DFT results

Compound  Symmetry  Case  Functional  Remark  Result
ZrTiTe4  P2/m  +2.4% biaxial strain in the (100) plane  mBEEF  doubtful: the average over energy may be far from the value at the Fermi level itself, and can even change the other way  density of states within about 0.2 eV of the Fermi level 0.311 states/eV per atom
C22H32Se4  #2  -  HSE06+D3(BJ)  doubtful: it includes the strain energy of another functional's geometry  formation energy -0.06 eV per atom
Ti3Fe4Ga  P4/mmm  -  r2SCAN meta-GGA  -  reflectance at 589 nm 55.72 %; refractive index at 193 nm 1.070
HfTi2Cr2N5  #160  R3m order with 20% unlike pairs  r2SCAN meta-GGA  -  volume 9.7 Å³ per atom
MgLiP  #129  -  PET-OMat-S (machine-learned potential)  without LO-TO splitting  highest zone-center phonon 446 cm⁻¹
CoAlSn  #107  -  HSE06 hybrid DFT  -  density of states within about 0.2 eV of the Fermi level 0.287 states/eV per atom; mean Fermi velocity 7.569 10⁵ m/s
Ag2CdS2  P21/c  -  r2SCAN meta-GGA  -  electron effective mass 0.11 electron masses
CdIn2SiO6  #146  -  PET-OMAD-S (machine-learned potential)  -  volume 11.2 Å³ per atom
Cd5MgS5Se  #8  -  GLLB-SC  -  electron effective mass 0.19 electron masses
AgAuZnSiS4  I-4  +1% biaxial strain in the (001) plane  HSE06 hybrid DFT  doubtful  hole mass (harmonic mean over directions) 1.023 m_e
RhAgCu2  Pmm2  -  r2SCAN meta-GGA  -  density of states within about 0.2 eV of the Fermi level 0.671 states/eV per atom; shear modulus (Hill average) 50.28 GPa; Young's modulus (Hill average) 137.0 GPa; Poisson's ratio (Hill average) 0.362; longitudinal speed of sound in a polycrystal 4.749 km/s; transverse speed of sound in a polycrystal 2.206 km/s
CeNi2In  #225  -  DFT-LDA  -  calculated band gap 0.00 eV